Simulation summary

We ran r²SCAN+rVV10 on a B atom (bonded to 3 H, and to O of the surface) of intact adsorbed BH3 on (101) surface of α-cristobalite SiO2 bearing 2.4 trimethylsiloxy and 2.4 OH groups per square nanometer (adsorbed at an areal density of 0.61/nm²) (remark: one of several forms of this termination; at best metastable, as a reacted form is lower) and found that its length of the shortest boron–hydrogen bond is 1.20 Å, its longest B–H bond length is 1.21 Å, its interatomic distance of the B-O bond (adsorbate to substrate) is 1.68 Å and its height z (z = 0 at the top heavy atom of the adsorbate-free surface) is -2.1 Å.